Q: What does r2SCAN give for L12 Co₃Ti (+1.5% (001) biaxial strain, out-of-plane dimension fixed) (remark: doubtful)?
A: The lowest zone-center optical phonon frequency (negative if imaginary) is 170.4 1/cm.

Q: What does SOGGA give for Cd₂Hg₄STe₅ (space group P3m1) (+1.5% [1-100] uniaxial strain)?
A: The lowest zone-center optical phonon frequency (negative if imaginary) is 15.14 1/cm.

Q: What does PBEsol give for TlSe-type InGaTe2 (space group I4/mcm) (-2% biaxial strain in the (110) plane) (remark: doubtful)?
A: The lowest zone-center optical phonon frequency (negative if imaginary) is -40.42 1/cm.

Task: estimate the PET-OMat-S+D3(BJ) (machine-learned potential) result for GeTe₂ (space group Fdd2).
Answer: lowest zone-center optical phonon frequency (negative if imaginary) 15.60 1/cm

Task: estimate the HSE06 result for CoNi2Ga3 (space group P4/mmm) (at 8 GPa).
Answer: lowest zone-center optical phonon frequency (negative if imaginary) 116.5 1/cm

Q: What does SevenNet-l3i5 (machine-learned potential) give for TaW2C2 (space group Immm)?
A: The lowest zone-center optical phonon frequency (negative if imaginary) is 89.26 1/cm.

Q: What does r2SCAN give for Cu₃S₄Sb (space group P-43m) (+1.2% [111] uniaxial strain)?
A: The lowest zone-center optical phonon frequency (negative if imaginary) is 75.39 1/cm.

Q: What does r²SCAN+D3(BJ) give for ordered BCl₀.₅Br₂.₅ (space group Pm) (at a pressure of 2 GPa)?
A: The lowest zone-center optical phonon frequency (negative if imaginary) is 45.53 1/cm.

Q: What does SevenNet-l3i5 (machine-learned potential) give for Ca₂Mg₃Pd (space group R-3m)?
A: The lowest zone-center optical phonon frequency (negative if imaginary) is 28.29 1/cm.

Q: What does r2SCAN give for N₂SrTi (space group P4/nmm)?
A: The lowest zone-center optical phonon frequency (negative if imaginary) is 113.2 1/cm, the lattice thermal conductivity (κxx + κyy + κzz)/3 at room temperature is 11.22 W/(m K), the lattice thermal conductivity perpendicular to the c axis at room temperature is 11.72 W/(m K), the c-axis phonon thermal conductivity κph at room temperature is 10.24 W/(m K) and the κl,avg (300 K, no isotope scattering) is 11.31 W/(m K).

Q: What does PBEsol give for CdMg₂S₄Zn (space group R3m)?
A: The lowest zone-center optical phonon frequency (negative if imaginary) is 36.87 1/cm, the ε∞ (isotropic average) is 5.098 and the static refractive index n(0) averaged over directions is 2.258.

Q: What does HSE06 give for Au₅Mn (space group P-62m)?
A: The lowest zone-center optical phonon frequency (negative if imaginary) is 54.01 1/cm.

Q: What does PET-OMat-S (machine-learned potential) give for AsNi₆Sn (space group P4/mmm)?
A: The lowest zone-center optical phonon frequency (negative if imaginary) is 109.9 1/cm.

Q: What does PBEsol give for CsLiNaP (space group R3m)?
A: The lowest zone-center optical phonon frequency (negative if imaginary) is 64.74 1/cm.

Q: What does PET-OMat-S (machine-learned potential) give for Cu₂FeGa₄ (space group I4/mmm)?
A: The lowest zone-center optical phonon frequency (negative if imaginary) is 62.31 1/cm.

Q: What does PBEsol give for anti-ReO3 Cu₃N?
A: The lowest zone-center optical phonon frequency (negative if imaginary) is 89.46 1/cm.

Task: estimate the PBEsol result for CdNa₂Te₂ (space group P3m1).
Answer: lowest zone-center optical phonon frequency (negative if imaginary) 49.97 1/cm

Task: estimate the PBEsol result for Ca₄CdSe₆Sr (space group C2/m) (-3.6% biaxial strain parallel to (010)).
Answer: lowest zone-center optical phonon frequency (negative if imaginary) 47.89 1/cm, ε∞ (isotropic average) 6.474 and static refractive index n(0) averaged over directions 2.544

Task: estimate the r2SCAN result for In3P2Sb (space group P3m1).
Answer: lowest zone-center optical phonon frequency (negative if imaginary) 36.96 1/cm, lattice thermal conductivity (κxx + κyy + κzz)/3 at room temperature 14.43 W/(m K), lattice thermal conductivity perpendicular to the c axis at room temperature 15.67 W/(m K), c-axis phonon thermal conductivity κph at room temperature 11.94 W/(m K) and κl,avg (300 K, no isotope scattering) 14.49 W/(m K)

Q: What does SevenNet-l3i5 (machine-learned potential) give for B₂BaGa₂O₇ (space group R32)?
A: The lowest zone-center optical phonon frequency (negative if imaginary) is -65.47 1/cm.

Q: What does PET-OMAD-S (machine-learned potential) give for monoclinic NiTi (+1% [100] uniaxial strain)?
A: The lowest zone-center optical phonon frequency (negative if imaginary) is 148.9 1/cm.

Q: What does PET-OMAD-S (machine-learned potential) give for Sb₂Se₃ (space group P2₁/m)?
A: The lowest zone-center optical phonon frequency (negative if imaginary) is 43.20 1/cm.

Q: What does r2SCAN give for GaInLi₂Te₄ (space group I-4)?
A: The lowest zone-center optical phonon frequency (negative if imaginary) is 48.12 1/cm, the ε∞ (isotropic average) is 6.506, the static refractive index n(0) averaged over directions is 2.551 and the signed birefringence (nε − nω) is 0.102.

Q: What does r2SCAN give for Cd₂GaLiTe₄ (space group I-42m) (at a pressure of 6 GPa)?
A: The lowest zone-center optical phonon frequency (negative if imaginary) is 26.86 1/cm, the ε∞ (isotropic average) is 7.123 and the static refractive index n(0) averaged over directions is 2.669.